* amorphous InGaZnO4 of low density (5.24 g/cm³), O atom (of those within 4 Å) whose 1s level changes most at an O vacancy (charge 0): LAK with a full core hole on r2SCAN geometries (remark: such values missed their lab check; a learned potential made the glass; some sites aren't minima in HSE06; some sites include a lasting rearrangement of the glass) defect-induced shift of the O K-edge XANES centroid for the same atom (mean of 33 sites) 0.05 eV, shift in the center of gravity of the O K-edge absorption spectrum relative to the same atom in the defect-free structure, lowest value among 33 sites -0.27 eV, ΔE_centroid (O K-edge XAS, same atom with defect minus without, max over 33 sites) 0.52 eV, O K-edge XAS centroid shift std. dev. (1σ, 33 sites) 0.20 eV, 4-site average of the K-edge NEXAFS centroid shift for O bonded to 1 Ga and 2 Zn, with respect to the same atom in the defect-free cell 0.08 eV, 3-site average of the K-edge NEXAFS centroid shift for O bonded to 1 Ga and 3 Zn, with respect to the same atom in the defect-free cell 0.03 eV
* amorphous In-Zn oxide (In:Zn = 1:3), hydroxyl's O at interstitial H (charge +1): LAK with a full core hole on r2SCAN geometries (remark: such values missed their lab check; a learned potential made the glass; some sites include a lasting rearrangement of the glass) 8-site average of the K-edge NEXAFS centroid shift for O bonded to 1 In and 2 Zn, with respect to the same atom in the defect-free cell 0.90 eV, per-atom defect-induced shift of the O K-edge centroid, averaged over the 12 O sites coordinated by 3 Zn 0.94 eV